Computed values

| Crystal | Space group | Functional | Largest atomic moment [μB] | Magnetisation [T] | Lead of parallel spins over the best other order [meV per magnetic atom] |
|---|---|---|---|---|---|
| K<sub>2</sub>CaFeO<sub>4</sub> | I-4, No. 82 | r²SCAN+rVV10 | 2.85 | 0.00 | -3 |
| BeMnF<sub>4</sub> | I-42m, No. 121 | r²SCAN+U | 4.33 | 0.00 | -10 |